Simulation summary

* the reaction IrO(chd)* → IrO* + chd* on Ir(100), chd: 1,3-cyclohexadiene: rev-vdW-DF2 (remark: the barrier may be far too high, as the path may not begin at the reactant's lowest pose; DFT didn't follow the whole path; the saddle is mainly another motion than the bond's breaking) Ir-C distance in the transition state (breaking bond) 2.71 Å, magnitude of the transition state's imaginary frequency (rigid slab) 113 cm-1, net Bader charge on the adsorbate in the transition state -0.59 e, zero-point correction to the forward barrier -0.04 eV